Computed values

With HSE06 on r2SCAN geometries, we obtain for an O atom (bonded to 3 In and 1 Zn; 3.37 Å from the defect) at an O vacancy (charge 0; the missing O was bonded to 1 In and 2 Zn; nearest metals Zn at 1.7 Å, Zn at 1.8 Å, In at 1.8 Å, In at 3.2 Å and Ga at 3.5 Å) in amorphous phase of In-Ga-Zn-O with 3:1:2 cation stoichiometry (remark: such values missed their lab check; a learned potential made the glass) a quadrupole coupling C_Q of ¹⁷O of 2.09 MHz.
Calculations on the recoil ejection of H from the surface of Si(110), with one H on each top Si atom, then modified (added HF: 1.6 per nm²) (kick along the outward normal to the H atom, which has 1 H-Si bond to the surface and lies 0.71 Å below the highest atom, 1.25 nm² cell at 0 K) with HSE06 on r2SCAN geometries (remark: the same calculation in r2SCAN missed its lab check on differences between elements' cohesive energies) yield a frozen-atom removal energy (to take neutral H far away with every atom frozen) of 3.86 eV.
With r2SCAN+rVV10, we obtain for perovskite SrHfO3 with 1 Ge for Hf in 8 formula units (stress-free, space group R-3, pseudocubic axes a ≤ b ≤ c) (remark: this method missed its lab check; functionals give different space groups) a soft-mode frequency along a of 80 cm-1, a soft-mode frequency along b of 80 cm-1, a soft-mode frequency along c of 80 cm-1, a soft-mode share of the ionic permittivity along a of 0.13, a soft-mode share of the ionic permittivity along b of 0.13 and a soft-mode share of the ionic permittivity along c of 0.13.
With harmonic transition-state theory on r2SCAN+rVV10//rev-vdW-DF2, we obtain for the dissociation of SiBr$_{4}$* into SiBr$_{3}$* and Br* on the Si-terminated Mo$_{3}$Si(110) surface precovered with 11.8 Si atoms/nm² (in-plane cell area 1.35 nm²) (remark: the same calculation in rev-vdW-DF2 missed its lab check on clean surfaces' barriers; the saddle is mainly another motion than the bond's breaking) a log10 of the forward rate constant in s⁻¹ (200 °C) of 7.6, a log10 of the forward rate constant in s⁻¹ (300 °C) of 8.4, a log10 of the forward rate constant in s⁻¹ (400 °C) of 9.1 and a log10 of the reaction probability per collision from the gas (300 °C) of -3.5.
Calculations on Zn2SnO4 (P4122) with Al on 3.12% of the Zn sites (7.7×10²⁰ cm⁻³) (periodic array of neutral dopants, site beside 6 O, at the undoped r2SCAN lattice, no spin-orbit coupling) with TASK on r2SCAN geometries (remark: not checked against measurements) yield a Fermi level above the conduction band edge (undoped host with as many electrons in jellium) of 0.893 eV.
With LAK with a full core hole on r2SCAN geometries, we obtain for an O atom (neighbours Ga at 1.82 Å (which has 4 O), Ga at 1.85 Å (4 O), In at 2.15 Å (5 O); 3.75 Å from the defect) at an O vacancy (charge +2; the missing O was bonded to 1 In, 1 Ga and 2 Zn; nearest metals Zn at 1.9 Å, Ga at 2.2 Å, In at 2.6 Å, Zn at 2.7 Å and Zn at 3.0 Å) in reduced-density amorphous InGaZnO$_{4}$ (ρ = 4.75 g cm⁻³) (spectrum broadened by 1 eV, photon energies calibrated using the experimental ZnO peak) (remark: not checked against measurements; a learned potential made the glass; includes a lasting rearrangement of the glass) a peak cross-section of the O K-edge absorption (1st of 5 peaks) of 0.88 Mb, a peak cross-section of the O K-edge absorption (2nd of 5 peaks) of 0.87 Mb, a peak cross-section of the O K-edge absorption (3rd of 5 peaks) of 0.42 Mb, a peak cross-section of the O K-edge absorption (4th of 5 peaks) of 0.45 Mb and a peak cross-section of the O K-edge absorption (5th of 5 peaks) of 0.47 Mb.
With HSE06 on r2SCAN geometries, we obtain for a Zn atom (bonded to 4 O; 3.90 Å from the defect) at interstitial H (charge +1; as a hydroxyl; nearest metals Ga at 2.5 Å, In at 2.5 Å, Ga at 2.8 Å, Zn at 2.9 Å and In at 2.9 Å) in amorphous phase of In-Ga-Zn-O with 2:1:3 cation stoichiometry (remark: such values missed their lab check; a learned potential made the glass) a quadrupole coupling C_Q of ⁶⁷Zn of 36.6 MHz.
With DD-r2SCAN, we obtain for N on O's site next to Ta on Zr's site in monoclinic ZrO2 [P21/c] (in its lowest form at each charge) (remark: the pair may not be bound; its two charges lie on unlike sites or axes; not checked against measurements) a transition level above valence band (+3/0) of 1.92 eV, a pressure coefficient of the transition level's height above the valence band (+3/0) of -3 meV/GPa and a pressure coefficient of the transition level's depth below the conduction band (+3/0) of 5 meV/GPa.
With rev-vdW-DF2 on r2SCAN+rVV10 geometries, we obtain for one Br atom on freestanding h-BN monolayer with a 4-atom nanopore (one N and its 3 nearest neighbours missing) (at its lowest-energy site) (remark: bonds of the sheet break open) a net spin moment of 1 μB, a size of the largest atomic moment that opposes the main one (in its PAW sphere) of 0.28 μB and a size of the largest atomic moment (in its PAW sphere) of 0.53 μB.
With PBEsol on HSE06 geometries, we obtain for Mn$_{\mathrm{Sn}}$ in rutile SnO$_{2}$ [P4$_{2}$/mnm, No. 136] (charge 0, spin 3/2, about D2h symmetry, nucleus: O with 1 Mn at 1.94 Å and 2 Sn at 2.08 to 2.09 Å, 1.94 Å from the atom with the most spin, mean of 4 alike) an isotropic ¹⁷O hyperfine coupling a of 0.19 MHz, an axial ¹⁷O hyperfine coupling b (A∥ = a + 2b) of 2.84 MHz, a quadrupole coupling eQVzz/h of ¹⁷O of 6.63 MHz and a net spin on the atom (in its Voronoi cell) of 0.031 electrons.
With G0W0 from r2SCAN + r2SCAN relaxation energies, we obtain for interstitial Pd in Ga3AlP4 [P-43m] (an ordered alloy) (remark: not converged with the cell's size; a lower state may be missing; less sure for a partly filled d or f shell; a charge may not be stable; not checked against measurements) a transition level above valence band (+1/0) of 0.02 eV.
Calculations on N₂H₄* → 2 NH₂* on F-precovered Ir(111) (7.8 F/nm²) (1.03 nm² surface supercell) with RPBE//rev-vdW-DF2 yield an activation barrier from the adsorbed reactant of 0.76 eV, a reverse activation barrier from the separately adsorbed products of 0.90 eV and an energy of the transition state less that on the clean surface, both relative to the gas of -1.36 eV.
With r2SCAN+rVV10 on r2SCAN geometries, we obtain for Mo interstitial in a-ZrSiO$_{4}$ (average of the lowest-energy sites of the cells) (remark: not checked against measurements; a learned potential made the glass) a transition level above valence band (+5/+4) of 1.61 eV, a transition level above valence band (+4/+3) of 2.01 eV, a transition level above valence band (+3/+2) of 2.07 eV, a transition level above valence band (+2/+1) of 3.22 eV and a transition level above valence band (+1/0) of 3.37 eV.
With r2SCAN+rVV10, we obtain for one N2 molecule in La$_{2}$Si$_{2}$O$_{7}$ in the amorphous state (at one cell's bottleneck, in a ring of 4 La, 1 Si and 5 O atoms, centred 0.95 Å from the nearest atom of the undisturbed glass, closest contact N to O 2.40 Å) (remark: not checked against measurements; a learned potential made the glass; bonds of the glass change; a lower path may be missing) a barrier to permeation (highest point of the easiest path through the glass, relative to the free gas) of 2.34 eV, a barrier to diffusion (highest point of the easiest path through the glass, relative to the lowest site) of 1.84 eV and a zero-point correction to the barrier to permeation of 0.06 eV.
With RPBE, we obtain for Ni6 cluster adsorbed on clean RuO$_{2}$(110) (lowest-energy structure found, unreacted with the surface) (remark: the same calculation in r2SCAN+rVV10 missed its lab check; rests on an intact structure that is metastable against reacting with the surface; the slab's magnetism may be an artefact) a binding energy per atom against isolated adatoms (positive if bound) of 0.59 eV, an energy to detach one atom as an isolated adatom of 0.09 eV, an energy per atom relative to the bulk metal of 0.91 eV, a binding energy per atom against free atoms (positive if bound) of 3.22 eV, an energy to split into adsorbed clusters of 4 and 2 atoms of 0.94 eV and an energy to split into adsorbed clusters of 3 and 3 atoms of 1.16 eV.
Calculations on an O atom (in C4H10O3P; bonded to P, and to 2 Mo of the surface) of reacted BuPO3H2 (split into C4H10O3P (on Mo) and H (on O)) on Mo(110), with half a layer of O in threefold hollows (2×1) (coverage 0.55 per nm²) with RPBE ΔSCF on r2SCAN+rVV10 geometries (remark: its lab check passed, but had no case like this; other products may be lower) yield a core-level O 1s binding energy (from the Fermi level, calibrated to one measured line) of 531.72 eV.
With r²SCAN, we obtain for a Ga atom (bonded to 4 O at 1.82 to 1.87 Å) in amorphous phase of In-Ga-Zn-O with 1:3:6 cation stoichiometry (defect-free, melt-quenched sample 6) (remark: such values missed their lab check; a learned potential made the glass) a quadrupole coupling C_Q of ⁷¹Ga of 10.3 MHz and a field-gradient asymmetry η of 0.38.
With HISS + one-dimensional multiphonon theory with HSE06 coupling, we obtain for interstitial Fe in monoclinic HfO2 [P21/c] (net spin 2 μB at charge 0 and 1 μB at charge -1) (remark: such values missed their lab check badly, and real capture can be far faster) a direct multiphonon capture cross-section at 300 K (electron capture at charge 0) of 2e-16 cm².
With r²SCAN, we obtain for an O atom (bonded to 3 In and 1 Ga; 3.56 Å from the defect) at interstitial H (charge +1; as a hydroxyl; nearest metals Ga at 2.4 Å, In at 2.6 Å, Ga at 2.6 Å, In at 2.9 Å and In at 2.9 Å) in amorphous In-Ga-Zn oxide (In:Ga:Zn = 3:1:1) (remark: such values missed their lab check; a learned potential made the glass) a quadrupole coupling C_Q of ¹⁷O of 3.89 MHz and a field-gradient asymmetry η of 0.49.
Calculations on a polar o-phase (Pca21) Hf$_{0.5}$Zr$_{0.5}$O$_{2}$ (011) film with 8 layers of metal ions and vacuum on both sides (clean slab, biaxial strain of +1.5%, polar axis along c, alternating Hf/Zr layers) with r2SCAN on r2SCAN+rVV10 geometries (remark: not checked against measurements) yield an energy of the equally strained crystal that it was cut from relative to the bulk monoclinic (P21/c) phase without strain of 65.7 meV per cation.
Calculations on an In dangling bond (backed by two As and two O) with Si in place of the In near the interface of Al2O3 on In-terminated InAs(001) (depth 1.0 Å in InAs from interface 1, upper cation-terminated InAs(001)/Al$_{2}$O$_{3}$ interface) with HSE06 (remark: one site in one model) yield a net spin moment (charge state +2) of 0.00 μB, a length of the Si atom's shortest bond, to O (charge state +2) of 1.678 Å and an intrinsic atomic orbital (IAO) charge of the Si atom (charge state +2) of 1.12 e.
Calculations on the (O$_{\mathrm{N}}$–V$_{\mathrm{B}}$) defect complex in c-BN (charge -1, spin 1/2, about Cs symmetry, nucleus: B with 4 N at 1.52 to 1.59 Å, 1.52 Å from the atom with the most spin, mean of 2 alike) with PBEsol on HSE06 geometries yield an isotropic ¹¹B hyperfine coupling a of -10.2 MHz, an axial ¹¹B hyperfine coupling b (A∥ = a + 2b) of 2.14 MHz, a quadrupole coupling eQVzz/h of ¹¹B of -0.60 MHz and a net spin on the atom (in its Voronoi cell) of 0.001 electrons.
Calculations on an In atom (bonded to 5 O at 2.06 to 2.19 Å) in amorphous phase of In-Ga-Zn-O with 1:2:1 cation stoichiometry (defect-free, melt-quenched sample 8) with HSE06 on r2SCAN geometries (remark: such values missed their lab check, which had only other elements; a learned potential made the glass) yield a quadrupole coupling C_Q of ¹¹⁵In of 84 MHz.
Calculations on the aqueous oxidation of the Si-Si bond of SiH2-SiH2 in the ring SiH2(SiH2)4 (a cluster model of amorphous silicon) by H2O2 (with 3 extra explicit solvent waters and 1 molar etchant, an alternative (concerted oxidation) to the lowest-lying pathway found) with PBE0-D3(BJ)/SMD//B3LYP-D4 (remark: this method missed its lab check) yield a Gibbs energy barrier at 25 °C (largest rise from the reactants or any minimum reached first) of 119.7 kJ/mol.